With r²SCAN, we obtain for an O atom (bonded to 2 In and 2 Zn; 3.06 Å from the defect) at interstitial H (charge -1; as a hydroxyl; nearest metals In at 2.5 Å, In at 2.7 Å, Zn at 2.7 Å, In at 2.7 Å and In at 2.9 Å) in a-InGaZnO₄ at a low density of 5.53 g/cm³ (remark: not checked against measurements; a learned potential made the glass; metals trap two of the electrons, and in HSE06 such forms are almost never as stable as charge +1; includes a lasting rearrangement of the glass; without the cell's charged background, about 0.2 eV higher per unit of positive charge; with the core hole its sign may differ) an initial-state O 1s binding-energy shift (relative to its element's mean in the defect-free film) of -0.07 eV and an initial-state O 1s binding-energy shift (relative to the same atom without the defect) of -0.36 eV.

Calculations on an O atom (bonded to 2 In and 2 Zn; 3.21 Å from the defect) (the higher in shift of 2 such) at an O vacancy holding one H (charge -1; as H on metal; the missing O was bonded to 4 In; nearest metals In at 1.9 Å, In at 2.2 Å, In at 2.3 Å, In at 2.7 Å and Zn at 2.9 Å) in a-In-Zn-O (cation ratio In:Zn = 1:2) with r²SCAN (remark: not checked against measurements; a learned potential made the glass; it may ionize in a larger cell; metals trap two of the electrons, and in HSE06 such forms are almost never as stable as charge +1; without the cell's charged background, about 0.2 eV higher per unit of positive charge; with the core hole its sign may differ) yield an initial-state O 1s binding-energy shift (relative to its element's mean in the defect-free film) of -0.20 eV and an initial-state O 1s binding-energy shift (relative to the same atom without the defect) of -0.09 eV.

With r²SCAN, we obtain for an O atom (bonded to 2 In and 1 Zn; 3.77 Å from the defect) at an O vacancy (charge 0; the missing O was bonded to 2 In and 1 Zn; nearest metals In at 1.3 Å, In at 2.2 Å, Zn at 2.8 Å, Ga at 3.2 Å and In at 3.5 Å) in a-InGaZnO (In:Ga:Zn = 3:1:1) (remark: not checked against measurements; a learned potential made the glass; includes a lasting rearrangement of the glass; with the core hole its sign may differ) an initial-state O 1s binding-energy shift (relative to its element's mean in the defect-free film) of -0.37 eV and an initial-state O 1s binding-energy shift (relative to the same atom without the defect) of 0.06 eV.

Calculations on an O atom (bonded to 4 Zn; 3.39 Å from the defect) at an O vacancy (charge +2; the missing O was bonded to 4 Zn; nearest metals Zn at 1.7 Å, Zn at 2.1 Å, Zn at 2.9 Å, Zn at 2.9 Å and Zn at 3.0 Å) in amorphous In-Zn oxide (In:Zn = 1:5) with r²SCAN (remark: not checked against measurements; a learned potential made the glass; without the cell's charged background, about 0.2 eV higher per unit of positive charge; with the core hole its sign may differ) yield an initial-state O 1s binding-energy shift (relative to its element's mean in the defect-free film) of -0.36 eV and an initial-state O 1s binding-energy shift (relative to the same atom without the defect) of -0.01 eV.

Calculations on an O atom (bonded to 1 In, 1 Ga and 1 Zn; 3.94 Å from the defect) at an O vacancy holding one H (charge +1; as H on metal; the missing O was bonded to 2 In, 1 Ga and 1 Zn; nearest metals In at 2.1 Å, Zn at 2.2 Å, In at 2.2 Å, Ga at 2.5 Å and Zn at 3.0 Å) in a-InGaZnO (In:Ga:Zn = 2:1:1) with r²SCAN (remark: not checked against measurements; a learned potential made the glass; without the cell's charged background, about 0.2 eV higher per unit of positive charge; with the core hole its sign may differ) yield an initial-state O 1s binding-energy shift (relative to its element's mean in the defect-free film) of -0.55 eV and an initial-state O 1s binding-energy shift (relative to the same atom without the defect) of -0.02 eV.

With r²SCAN, we obtain for an O atom (bonded to 1 Ga and 3 Zn; 3.24 Å from the defect) at interstitial H (charge +1; as a hydroxyl; nearest metals Zn at 2.4 Å, Zn at 2.5 Å, Zn at 2.7 Å, Ga at 2.9 Å and In at 2.9 Å) in amorphous In-Ga-Zn oxide (In:Ga:Zn = 1:3:6) (remark: not checked against measurements; a learned potential made the glass; without the cell's charged background, about 0.2 eV higher per unit of positive charge; with the core hole its sign may differ) an initial-state O 1s binding-energy shift (relative to its element's mean in the defect-free film) of -0.38 eV and an initial-state O 1s binding-energy shift (relative to the same atom without the defect) of 0.05 eV.

With r²SCAN, we obtain for an O atom (bonded to 1 Ga and 3 Zn; to 1 Ga and 2 Zn without the defect; 3.95 Å from the defect) at interstitial H (charge -1; as a hydroxyl; nearest metals Zn at 2.4 Å, Zn at 2.5 Å, Zn at 2.5 Å, Ga at 2.7 Å and In at 2.8 Å) in a-InGaZnO (In:Ga:Zn = 5:1:6) (remark: not checked against measurements; a learned potential made the glass; it may ionize in a larger cell; metals trap two of the electrons, and in HSE06 such forms are almost never as stable as charge +1; includes a lasting rearrangement of the glass; without the cell's charged background, about 0.2 eV higher per unit of positive charge; with the core hole its sign may differ) an initial-state O 1s binding-energy shift (relative to its element's mean in the defect-free film) of 0.29 eV and an initial-state O 1s binding-energy shift (relative to the same atom without the defect) of 0.49 eV.

With r²SCAN, we obtain for an O atom (bonded to 2 In and 1 Ga; 2.96 Å from the defect) at interstitial H (charge +1; as a hydroxyl; nearest metals Ga at 2.3 Å, Ga at 2.5 Å, In at 2.7 Å, In at 3.1 Å and In at 3.3 Å) in a-In-Ga-O (cation ratio In:Ga = 2:1) (remark: not checked against measurements; a learned potential made the glass; includes a lasting rearrangement of the glass; without the cell's charged background, about 0.2 eV higher per unit of positive charge; with the core hole its sign may differ) an initial-state O 1s binding-energy shift (relative to its element's mean in the defect-free film) of -0.09 eV and an initial-state O 1s binding-energy shift (relative to the same atom without the defect) of -0.15 eV.

With r²SCAN, we obtain for an O atom (bonded to 3 Ga; 2.77 Å from the defect) (the lower in shift of 2 such) at an O vacancy holding one H (charge +1; as H on metal; the missing O was bonded to 4 Ga; nearest metals Ga at 1.8 Å, Ga at 2.1 Å, Ga at 2.2 Å, Ga at 2.3 Å and Ga at 3.4 Å) in amorphous-phase Ga₂O₃ (remark: not checked against measurements; a learned potential made the glass; without the cell's charged background, about 0.2 eV higher per unit of positive charge; with the core hole its sign may differ) an initial-state O 1s binding-energy shift (relative to its element's mean in the defect-free film) of 0.04 eV and an initial-state O 1s binding-energy shift (relative to the same atom without the defect) of -0.02 eV.

Calculations on an O atom (bonded to 1 In, 2 Ga and 1 Zn; to 2 Ga and 1 Zn without the defect; 3.12 Å from the defect) at an O vacancy (charge +2; the missing O was bonded to 2 Ga and 1 Zn; nearest metals Zn at 1.6 Å, Ga at 2.4 Å, Ga at 2.7 Å, Zn at 3.5 Å and Ga at 3.5 Å) in amorphous In-Ga-Zn oxide (In:Ga:Zn = 2:3:1) with r²SCAN (remark: not checked against measurements; a learned potential made the glass; without the cell's charged background, about 0.2 eV higher per unit of positive charge; with the core hole its sign may differ) yield an initial-state O 1s binding-energy shift (relative to its element's mean in the defect-free film) of -0.21 eV and an initial-state O 1s binding-energy shift (relative to the same atom without the defect) of -0.23 eV.

With r²SCAN, we obtain for an O atom (bonded to 3 In and 1 Zn; 2.98 Å from the defect) at an O vacancy holding two H (charge 0; as two H on metals; the missing O was bonded to 3 In and 1 Zn; nearest metals In at 2.0 Å, In at 2.5 Å, Zn at 2.5 Å, In at 2.7 Å and In at 2.8 Å) in a-InGaZnO (In:Ga:Zn = 5:1:3) (remark: not checked against measurements; a learned potential made the glass; includes a lasting rearrangement of the glass; with the core hole its sign may differ) an initial-state O 1s binding-energy shift (relative to its element's mean in the defect-free film) of -0.02 eV and an initial-state O 1s binding-energy shift (relative to the same atom without the defect) of 0.10 eV.

Calculations on an O atom (neighbours Ga at 1.80 Å (which has 4 O), Ga at 1.83 Å (4 O), In at 2.22 Å (4 O); 3.0 Å from the defect) at an O vacancy (charge 0; the missing O was bonded to 1 In and 3 Ga; nearest metals In at 1.8 Å, Ga at 1.9 Å, Ga at 2.3 Å, Ga at 2.3 Å and Ga at 3.2 Å) in amorphous In-Ga oxide (In:Ga = 1:2) with r²SCAN (remark: not checked against measurements; a learned potential made the glass; with the core hole its sign may differ) yield an initial-state O 1s binding-energy shift (relative to its element's mean in the defect-free film) of -0.04 eV and an initial-state O 1s binding-energy shift (relative to the same atom without the defect) of -0.51 eV.